First-principles data

Within r2SCAN+rVV10 with HSE06 band edges, the LaScO3(100)–W(110) interface is found to have an electron barrier of 1.58 eV.
Within r2SCAN+rVV10 with HSE06 band edges, the hexagonal C(0001)/β-BaO2H2(001) interface (remark: this method failed a lab check: a barrier's change between two metals on one substrate) is found to have an electron barrier of 5.09 eV and a hole barrier of 1.39 eV.